We ran HSE06 on r2SCAN+rVV10 geometries on Pca2₁ HfO$_2$ with 6.25% Er on cation sites, compensated by vacancies on 1.56% of O sites (ε$_{xx}$ = ε$_{yy}$ = +2% referred to the polar phase's (001) plane, this phase's own lowest-energy orientation, one SQS realization, Hf$_{30}$Er$_2$O$_{63}$) (remark: not checked against measurements) and found that its energy relative to the polar Pca21 film is -11.9 meV per formula unit. We ran DFT (LDA) on polar orthorhombic (Pca21) Hf0.5Zr0.5O2 (clamped to the polar phase's (101) plane at -1% biaxial strain, in its own lowest orientation, one quasi-random Hf16Zr16O64 cell) (remark: not checked against measurements) and found that its energy relative to the polar Pca21 film is 0.0 meV per formula unit. We ran HSE06 on r2SCAN+rVV10 geometries on monoclinic (P21/c) ZrO2 with La on 6.25% of the cation sites and Nb on 6.25% of the cation sites (clamped to the polar phase's (001) plane at 0% biaxial strain, in its own lowest orientation, one quasi-random Zr28La2Nb2O64 cell) (remark: not checked against measurements) and found that its energy relative to the polar Pca21 film is -32.7 meV per formula unit. When Y/Nb co-substituted Pca2₁ ZrO$_2$ (Y on 6.25% of cation sites, Nb on 6.25% of cation sites) (ε$_{xx}$ = ε$_{yy}$ = +2% referred to the polar phase's (001) plane, this phase's own lowest-energy orientation, one SQS realization, Zr$_{28}$Y$_2$Nb$_2$O$_{64}$) is calculated with DFT (LDA) (remark: not checked against measurements), the energy relative to the polar Pca21 film is -9.5 meV per formula unit. When Be-doped antipolar orthorhombic Pbca Hf$_{0.5}$Zr$_{0.5}$O$_2$ with 3.12% Be on the cation sites and 1.56% charge-compensating O vacancies on the O sites (ε$_{xx}$ = ε$_{yy}$ = 0% referred to the polar phase's (111) plane, this phase's own lowest-energy orientation, one SQS realization, Zr$_{16}$Hf$_{15}$BeO$_{63}$) is calculated with DFT-PBEsol (remark: not checked against measurements), the energy relative to the polar Pca21 film is -3.5 meV per formula unit. We ran r2SCAN+rVV10 on Hf$_{0.5}$Zr$_{0.5}$O$_2$ in the tetragonal P42/nmc structure with Al replacing 12.5% of the cations, charge-balanced by vacancies on 3.12% of the O sites (ε$_{xx}$ = ε$_{yy}$ = 0% referred to the polar phase's (111) plane, this phase's own lowest-energy orientation, one SQS realization, Hf$_{14}$Zr$_{14}$Al$_4$O$_{62}$) (remark: this method missed its lab check; the polar phase is strongly distorted; a more distorted form of the stress-free polar phase is lower; the tetragonal cell is distorted, and is tetragonal only on average) and found that its energy relative to the polar Pca21 film is -57.1 meV per formula unit. We ran r2SCAN+rVV10 on Ce-alloyed polar Pca2₁ ZrO$_2$ with Ce on 6.25% of cation sites (ε$_{xx}$ = ε$_{yy}$ = +2% referred to the polar phase's (001) plane, this phase's own lowest-energy orientation, one SQS realization, Zr$_{30}$Ce$_2$O$_{64}$) (remark: not checked against measurements) and found that its energy relative to the polar Pca21 film is -11.2 meV per formula unit. We ran DFT-r2SCAN on polar orthorhombic (Pca21) HfO2 with Gd on 12.5% of the cation sites and compensating vacancies on 3.12% of the O sites (clamped to the polar phase's (001) plane at -2% biaxial strain, in its own lowest orientation, one quasi-random Hf28Gd4O62 cell) (remark: not checked against measurements) and found that its energy relative to the polar Pca21 film is -24.0 meV per formula unit. When La/Ta co-substituted Pca2₁ Hf$_{0.5}$Zr$_{0.5}$O$_2$ (La on 6.25% of cation sites, Ta on 6.25% of cation sites) (ε$_{xx}$ = ε$_{yy}$ = 0% referred to the polar phase's (001) plane, this phase's own lowest-energy orientation, one SQS realization, Hf$_{14}$Zr$_{14}$La$_2$Ta$_2$O$_{64}$) is calculated with DFT-PBEsol (remark: not checked against measurements), the energy relative to the polar Pca21 film is 0.0 meV per formula unit. We ran r2SCAN+rVV10 on La-doped antipolar orthorhombic Pbca ZrO$_2$ with 6.25% La on the cation sites and 1.56% charge-compensating O vacancies on the O sites (ε$_{xx}$ = ε$_{yy}$ = -3% referred to the polar phase's (001) plane, this phase's own lowest-energy orientation, one SQS realization, Zr$_{30}$La$_2$O$_{63}$) (remark: not checked against measurements) and found that its energy relative to the polar Pca21 film is -71.5 meV per formula unit. We ran DFT-r2SCAN on monoclinic (P21/c) Hf0.5Zr0.5O2 with Sr on 6.25% of the cation sites and compensating vacancies on 3.12% of the O sites (clamped to the polar phase's (001) plane at -2% biaxial strain, in its own lowest orientation, one quasi-random Hf15Zr15Sr2O62 cell) (remark: not checked against measurements) and found that its energy relative to the polar Pca21 film is -19.2 meV per formula unit. We ran DFT-PBEsol on Pca2₁ ZrO$_2$ with 3.12% Zn on cation sites, compensated by vacancies on 1.56% of O sites (ε$_{xx}$ = ε$_{yy}$ = -2% referred to the polar phase's (111) plane, this phase's own lowest-energy orientation, one SQS realization, Zr$_{31}$ZnO$_{63}$) (remark: not checked against measurements) and found that its energy relative to the polar Pca21 film is 0.0 meV per formula unit. We ran DFT (LDA) on Sn-alloyed polar Pca2₁ Hf$_{0.5}$Zr$_{0.5}$O$_2$ with Sn on 6.25% of cation sites (ε$_{xx}$ = ε$_{yy}$ = 0% referred to the polar phase's (001) plane, this phase's own lowest-energy orientation, one SQS realization, Hf$_{15}$Zr$_{15}$Sn$_2$O$_{64}$) (remark: not checked against measurements) and found that its energy relative to the polar Pca21 film is 0.0 meV per formula unit. We ran r2SCAN+rVV10 on Gd-doped monoclinic Hf$_{0.5}$Zr$_{0.5}$O$_2$ (P21/c) with Gd on 12.5% of cation sites and charge-compensating vacancies on 3.12% of O sites (ε$_{xx}$ = ε$_{yy}$ = +2% referred to the polar phase's (001) plane, this phase's own lowest-energy orientation, one SQS realization, Hf$_{14}$Zr$_{14}$Gd$_4$O$_{62}$) (remark: not checked against measurements) and found that its energy relative to the polar Pca21 film is -40.9 meV per formula unit. When Pca2₁ ZrO$_2$ with 12.5% Gd on cation sites, compensated by vacancies on 3.12% of O sites (ε$_{xx}$ = ε$_{yy}$ = 0% referred to the polar phase's (001) plane, this phase's own lowest-energy orientation, one SQS realization, Zr$_{28}$Gd$_4$O$_{62}$) is calculated with HSE06 on r2SCAN+rVV10 geometries (remark: not checked against measurements; a more distorted form of the stress-free polar phase is lower), the energy relative to the polar Pca21 film is 0.0 meV per formula unit. When Sn-doped t-HfO$_2$ (P42/nmc, 6.25% Sn on cation sites) (ε$_{xx}$ = ε$_{yy}$ = -2% referred to the polar phase's (001) plane, this phase's own lowest-energy orientation, one SQS realization, Hf$_{30}$Sn$_2$O$_{64}$) is calculated with r2SCAN+rVV10 (remark: this method missed its lab check; the tetragonal cell is distorted, and is tetragonal only on average), the energy relative to the polar Pca21 film is 63.1 meV per formula unit.